formula & symmetry & system & functional & remark & result \\
\hline
TlSmSiSe4 & P21/m & - & HSE06 hybrid DFT & 4f levels left out & calculated energy gap 2.51 eV \\
Ce1 I6 Tl2 & R-3 & - & r2SCAN+rVV10 & - & incompressibility 12 GPa \\
Y$_2$InGa$_2$ & P4/mbm, no. 127 & - & r2SCAN meta-GGA & - & plasma frequency 3.42 eV; Fermi-surface rms average of v$_F$ 4.20 ×10⁵ m/s; product of resistivity and mean free path 19.2 ×10⁻¹⁶ Ω m²; minimum plasma energy ħω_p 3.37 eV; largest principal plasma frequency 3.44 eV; resistivity scaling figure of merit ρλ for the best axis 18.9 ×10⁻¹⁶ Ω m² \\
AlAm$_3$O$_6$ & Cmc2$_1$, no. 36 & - & r2SCAN meta-GGA & - & c-axis electron effective mass 14 m_e; electron effective mass along a 17 m_e \\
Y$_3$Co$_2$Ni$_7$ & R$\bar{3}$m, no. 166 & - & r2SCAN meta-GGA & - & mean atomic volume 14.3 Å³ per atom \\
Zn$_5$Al$_4$ & I4/mmm, no. 139 & - & r2SCAN meta-GGA & - & ρ × λ (worst axis) 7.20 ×10⁻¹⁶ Ω m² \\
FeVO$_3$ & P2$_1$/c, no. 14 & - & r2SCAN+U & - & V$_{zz}$ at the Fe nucleus 12.8 ×10²¹ V/m²; η$_Q$(Fe) 0.39; V$_{zz}$ at the V nucleus 3.78 ×10²¹ V/m²; η$_Q$(V) 0.40; V quadrupolar coupling constant C$_Q$ (absolute value) 4.76 MHz; V NQR frequency ν$_{NQR}$ (highest line) 1.00 MHz \\
demicheleite-(I) (BiSI) & Pnma & - & r2SCAN+rVV10 & - & average electron effective mass 0.41 m_e \\
Tl$_2$Sc$_2$NpS$_6$ & C2/m, no. 12 & - & r2SCAN+rVV10 & - & m$_e$* (DOS) 4.4 m_e; effective density of states in the conduction band at 300 K 2.3e+20 cm^-3; gap to the next-higher conduction band in the same spin channel 0.01 eV; hole effective mass 2.8 m_e; m*$_{DOS}$,h 3.7 m_e; valence band effective density of states N$_v$ at 300 K 1.8e+20 cm^-3 \\
La3Mg4Pd4 & Immm & - & r2SCAN meta-GGA & - & reflectance (λ = 450 nm) 48 %; reflectance (λ = 550 nm) 53 %; reflectance (λ = 633 nm) 59 %; reflectance (λ = 650 nm) 61 % \\
Ca$_2$Ir$_2$Ga$_3$Sn & Cm, no. 8 & - & r2SCAN meta-GGA & - & width of the hyperbolic frequency range 0.00 eV; mean imaginary part of the interband dielectric function from 800 to 2500 nm 25 \\
Cs$_6$ZnCoO$_5$ & Cm, no. 8 & - & r2SCAN+U+rVV10 & - & on-site magnetic moment m_Co 2.35 μB \\
HgGaCl4 & P-1 & - & r2SCAN+rVV10 & - & single-crystal elastic constant C24 -0.2 GPa; single-crystal elastic constant C25 -0.4 GPa; single-crystal elastic constant C26 -1.4 GPa; single-crystal elastic constant C34 -0.8 GPa; single-crystal elastic constant C35 0.8 GPa; single-crystal elastic constant C36 -2.2 GPa \\
AgMg$_2$AlS$_4$ & I$\bar{4}$2m, no. 121 & - & r2SCAN meta-GGA & - & mean atomic volume 22.0 Å³ per atom \\
NiIr2Cu & P4mm & 193Ir Mössbauer spectrum & r2SCAN meta-GGA & - & average Mössbauer isomer shift (IS) referenced to iridium metal 0.26 mm/s \\
FeRuIr$_3$ & C2/m, no. 12 & - & r2SCAN meta-GGA & - & mean Bader charge on iron atoms 0.62 e; mean Bader charge on ruthenium atoms 0.27 e; mean Bader charge on iridium atoms -0.30 e \\